DFT results

crystal; space group; case; method; remark; result; experimental value
Cs3KBr4; Pm-3m; -; LAK; doubtful: it includes the strain energy of another functional's geometry; energy relative to the composition-weighted average of KBr and CsBr in their Fm-3m forms 32.42 meV/atom; -
NbWMo2; Fm-3m, No. 225; -; DFT (PBEsol); -; "elastic constant C44 99.48 GPa; Drude plasma energy ħω_p averaged over directions 7.703 eV; bulk resistivity × MFP, directional mean 7.047 10⁻¹⁶ Ω m²; polycrystalline Poisson's ratio ν (Hill average) 0.305; longitudinal sound speed in the polycrystalline material 5.909 km s⁻¹; transverse acoustic velocity v_T in polycrystalline form 3.132 km s⁻¹"; -
HgF2; Fm-3m, No. 225; -2.4% [111] uniaxial strain; MACE-MPA-0 (machine-learned potential); -; "energy relative to the unstrained structure 0.433 meV/atom; uniaxial stress (tension positive) -0.368 GPa"; -
Ti2NbB6; R-3m, No. 166; -; PET-OMAD-S (machine-learned potential); -; enthalpy of formation -1.03 eV atom⁻¹; -
KZnSb; P-6m2, No. 187; -; DFT (PBEsol); -; conduction-band effective mass 0.05 m0; -
TiIrNiAl; P4mm, No. 99; -; DFT (PBEsol); -; B_0 205 GPa; -
cubic SrF2; Fm-3m, No. 225; +1.5% (110) biaxial strain, out-of-plane dimension fixed; HSE06@PBE; -; computed minimum direct band gap 8.999 eV; -
TaNbMo2; Fm-3m; -; DFT (PBEsol); -; "elastic constant C44 73.02 GPa; Drude plasma energy ħω_p averaged over directions 8.250 eV; bulk resistivity × MFP, directional mean 6.517 10⁻¹⁶ Ω m²; polycrystalline Poisson's ratio ν (Hill average) 0.332; longitudinal sound speed in the polycrystalline material 5.526 km s⁻¹; transverse acoustic velocity v_T in polycrystalline form 2.771 km s⁻¹"; -
NiSi3P4; I-42m; +1% biaxial strain in the (001) plane; DFT (PBEsol); -; computed minimum direct band gap 0.453 eV; -
InP; -; -; HSE06 hybrid DFT; -; computed band gap E_g 1.47 eV; band gap 1.42 eV
NiCuSn; I4mm, No. 107; -; LAK; -; "product of resistivity and electron mean free path in the ab plane 9.155 10⁻¹⁶ Ω m²; product of resistivity and electron mean free path along the c direction 9.711 10⁻¹⁶ Ω m²"; -
YAuSn; P63mc, No. 186; -; PBEsol+SOC; doubtful: it includes the strain energy of another functional's geometry; enthalpy of formation -0.91 eV atom⁻¹; -